Computed values

K2AuGaI6 (P4/mmm) by GGA-PBE -> formation energy -0.8 eV/atom
HfO₇TiY₂ (Cm) by optB88-vdW (remark: doubtful: it includes the strain energy of another functional's geometry) -> formation energy -3.7 eV/atom
BaAl2ZrO6 (I-42m) by r²SCAN -> formation energy -3.2 eV/atom
NiPd₂PtSi₄ (P4mm) by MACE-MPA-0 (machine-learned potential) -> formation energy -0.5 eV/atom
KCuCrN2 (P-4m2) by GGA-PBE (remark: doubtful: it includes the strain energy of another functional's geometry) -> formation energy 0.0 eV/atom
Mo₃S₆Te₂W (Imm2) by r2SCAN+rVV10 (remark: doubtful: it includes the strain energy of another functional's geometry) -> formation energy -0.8 eV/atom
MgSSeZn (P3m1) by PET-MAD-S 1.6 (machine-learned potential) -> formation energy -1.3 eV/atom
CoFeMnNi (Pmmm) by vdW-DF-cx (remark: not the ground state) -> formation energy 0.0 eV/atom
BiHf₆Sb (P6̄m2) by GGA-PBE -> formation energy -0.1 eV/atom
Na₃Nb₂O₉Ta (Amm2) by MACE-MPA-0+D3(BJ) (machine-learned potential) -> formation energy -2.7 eV/atom
AlO₆ScY₂ (P4/mmm) by GGA-PBE -> formation energy -3.1 eV/atom
GaIn₃P₄ (P4̄3m) by GGA-PBE (remark: doubtful: it includes the strain energy of another functional's geometry) -> formation energy -0.3 eV/atom
Si₈TaTi₂Zr (Amm2) by r²SCAN -> formation energy -0.5 eV/atom
HfLi₂O₆W (C2) by GGA-PBE -> formation energy -2.6 eV/atom
FeC2N2S2 (C2/m) by LDA (remark: doubtful) -> formation energy 0.0 eV/atom
Ge₄NiPdPt₂ (Pm) by GGA-PBEsol -> formation energy -0.5 eV/atom
La3Au (P63/mmc) by GGA-PBEsol -> formation energy -0.3 eV/atom
Fe₄Ni (Fmmm) by GGA-PBE (remark: doubtful: it includes the strain energy of another functional's geometry) -> formation energy 0.0 eV/atom
FeLiS₂ (C2/m) by PET-OMat-S (machine-learned potential) -> formation energy -0.7 eV/atom
Al₃GaIn₂N₆ (Cm) by LDA -> formation energy -1.2 eV/atom
BO₄Sb (I4₁/amd) by GGA-PBE (remark: doubtful: it includes the strain energy of another functional's geometry) -> formation energy -1.6 eV/atom
Bi4Sb2Te9 (C2/m) by PBE+D3(BJ) -> formation energy -0.2 eV/atom
Sr2Hg4CdAl (R-3m) by GGA-PBEsol -> formation energy -0.4 eV/atom
Ba₂O₆TiZr (Fm3̄m) by LDA -> formation energy -3.6 eV/atom